First-principles data

* Li2MgSiS4 [I-4], +1% biaxial strain in the (001) plane: HSE06 calculated smallest direct gap 4.689 eV, energy relative to the unstrained cell 0.485 meV/atom, mean in-plane stress, positive in tension 0.406 GPa
* SrPbGe$_{2}$O$_{6}$ [Fm-3m], +1.5% uniaxial strain along [111], other dimensions held: SCAN0 calculated smallest direct gap 2.758 eV
* Zn7Al [Fm-3m]: LDA (remark: doubtful: it includes the strain energy of another functional's geometry) formation energy 0.04 eV per atom
* beta-InSe, at 0.5 GPa: r2SCAN+D3(BJ) lowest optical phonon at the zone centre (negative if imaginary) 19.23 cm⁻¹
* MnCoNi2Al4 [P4/mmm]: GGA-PBEsol density of states within about 0.2 eV of the Fermi level 0.644 states/eV per atom, shear modulus (Hill average) 102.9 GPa, Young's modulus (Hill average) 259.4 GPa, elastic constant C11 349.0 GPa, elastic constant C12 58.79 GPa, elastic constant C13 132.8 GPa
* V$_{4}$RhPt [F-43m]: r²SCAN formation energy -0.30 eV per atom
* BaSrS$_{2}$O$_{8}$ [P-3m1]: HSE06 calculated band gap 6.81 eV
* La$_{6}$IrO$_{12}$ [R-3]: B1WC calculated band gap 1.33 eV
* Ti$_{7}$Ni$_{6}$ [R-3m], +1.5% biaxial strain in the (0001) plane: HISS calculated band gap 0.00 eV
* YbFe$_{2}$Ge$_{2}$ [I4/mmm], spins alternating (001) planes: GGA-PBEsol net magnetic moment 0.00 μB per atom
* K$_{4}$Sn$_{4}$As$_{2}$BiSb [I4mm]: HSE06 calculated band gap 0.00 eV
* TiMoTaO$_{6}$ [P-31c], +3% uniaxial strain along [11-20], other dimensions held: GGA-PBEsol net magnetic moment 0.33 μB per atom